GGA-PBEsol gives a (110)-oriented surface of rock-salt barium selenide (13.9 Å slab) a surface energy σ of 0.66 J/m².
WC gives Bi substituting for Ti (site 2 of 2) in HfZrTi2N4 in I-4m2 (1 in 8) a density of states within about 0.4 eV of the Fermi energy of 0.392 states/eV per atom.
GGA-PBE predicts that a (010)-oriented surface of AuCuSn8 in C222, no. 21 (5.9 Å slab) has a surface energy σ of 0.27 J/m².
SevenNet-l3i5 (machine-learned potential) gives a (11-20)-oriented surface of Al2Ga3P5 in R3m, no. 160 (5.8 Å slab) a surface energy σ of 0.83 J/m².
GGA-PBEsol predicts that AlGaO3 in Cm, no. 8 has a mean separation ⟨d⟩ between gallium and its 4 closest neighbors of 1.899 angstrom.
GGA-PBEsol gives In4AlGa3P4As4 in P1 an electron effective mass of 0.05 m0.
GGA-PBEsol gives a (11-20)-oriented surface of CuILuN in P3m1, no. 156 (7.4 Å slab) a VBM depth below vacuum of 4.03 eV.
PET-OMAD-S (machine-learned potential) predicts that P substituting for Te (site 4 of 5) in HfPt2SeTe5 in P3m1 (1 in 20) (remark: doubtful: it includes the strain energy of another functional's geometry) has a substitution energy E_sub of 0.44 eV.
r²SCAN+D3(BJ) gives a freestanding sheet of GaSb3Se4Te2 in Cm, no. 8 (1L) (remark: doubtful) an E_vac − E_CBM of 4.54 eV.
GGA-PBE gives Al7Ga in Fm-3m, no. 225 a bulk modulus K of 73 GPa.
GGA-PBE gives Ba at the K position in CCaFKO3 in P-6m2, no. 187 (1-in-4 replacement) a substitution energy E_sub of 0.82 eV.
GGA-PBE predicts that Pb2SSe in R-3m, no. 166 has an average volume per atom of 28.4 A^3/atom.
GGA-PBEsol gives PbSnTe2 in Pmma, no. 51 an a-axis length of 7.804 angstrom, a cell parameter along the b axis of 4.415 angstrom and a cell parameter along the c axis of 7.607 angstrom.
r²SCAN+D4 predicts that a neutral Li-site vacancy (site 1 of 5) in Cl2Li5P in P2/m, no. 10 (32-site supercell) has a calculated width of the largest electronic gap close to EF of 1.992 eV and a calculated gap between the highest occupied and lowest unoccupied levels of 0.000 eV.
GGA-PBE predicts that a neutral Zn-site vacancy in MgO2Zn in Pmn21, no. 31 (+2% equibiaxial strain in (001) ∥ {0001}_hex, supercell size: 32 atoms) has a total magnetic moment per cell of 2 Bohr magnetons and a maximum local spin moment of 0.365 Bohr magnetons.
SevenNet-l3i5 (machine-learned potential) gives a (010)-oriented surface of AuBiO3 in Ama2, no. 40 (6.6 Å slab) a surface energy σ of 0.58 J/m².
r²SCAN gives In3N4Sc in Pm, no. 6 an a-axis length of 5.648 angstrom, a cell parameter along the b axis of 3.547 angstrom and a cell parameter along the c axis of 6.127 angstrom.
PBEsol+D3(BJ) predicts that a sheet of SnSeTe in P3m1 (4 layers) has a density of states within about 0.2 eV of the Fermi energy of 0.400 states/eV per atom.
PET-MAD-S 1.6+D3(BJ) (machine-learned potential) predicts that a freestanding sheet of SSeW in P-3m1, no. 164 (1L) has a cleaving energy of 0.46 J/m².
GGA-PBE gives the (0001) surface of 4H-Ge in P63/mmc (19.7 Å film, hydrogen-capped) an E_vac − E_CBM of 3.95 eV.
GGA-PBE gives a (110)-oriented surface of monoclinic indium germanate (5.2 Å slab) (remark: doubtful: it includes the strain energy of another functional's geometry) a surface energy σ of 0.88 J/m².
r²SCAN+rVV10 predicts that BiGeSbSe4 in R3m, no. 160 (remark: doubtful) has an electron effective mass of 0.18 m0.
AM05 gives Mg3SiGe2N3P3 in P31m an ε∞ (isotropic average) of 7.673 and an orientationally averaged refractive index in the long-wavelength limit of 2.770.
r²SCAN+D3(BJ) predicts that a freestanding sheet of In6SSe3Te2 in Cm, no. 8 (1L) has an average nearest-neighbor distance of 2.650 angstrom, an out-of-plane distance between the outermost atoms of 5.818 angstrom, an a-axis length of 4.097 angstrom and a cell parameter along the b axis of 21.16 angstrom.
r²SCAN predicts that the (111) surface of L12 ScPt3 in Pm-3m (9.2 Å film) has a WF of 4.89 eV.
WC gives AlCdCrS4 in Imma, no. 74 a net spin moment of 0.43 Bohr magnetons per atom.
HSE06@PBE gives the (100) surface of SnGeO4 in I-4m2 (5.9 Å film) a calculated electronic band gap of 2.96 eV.
Measurements on CaH2 (Pnma) find a formation enthalpy of -186.2 kJ/mol, or -0.6433 eV/atom (298 K). GGA-PBE gives alpha-calcium hydride an E_form of -0.67 eV per atom.
PET-OMat-S (machine-learned potential) gives Mo2Ta2W3 in Fmm2, no. 42 an E_form of -0.05 eV per atom.
GGA-PBE predicts that a neutral O vacancy (site 2 of 2) in HfZrTi2O8 in I-4 (24-atom cell) has a largest displacement of a host atom of 0.193 angstrom.
r²SCAN gives Pb at the Al position (next to 9 Al and 5 Ru) in Al3Ru2 in I4/mmm, no. 139 (1-in-15 replacement) a density of states within about 0.4 eV of the Fermi energy of 0.268 states/eV per atom.
GGA-PBE predicts that Nb3Mo4 in C2/m has a closest atom–atom distance of 2.734 angstrom.